Within HSE06 on r2SCAN geometries, lanthanum interstitial in amorphous Zr₂Al₂O₇ (midgap Fermi level) (remark: not checked against measurements; a learned potential made the glass) is found to have a charge state with the lowest formation energy of 3 e.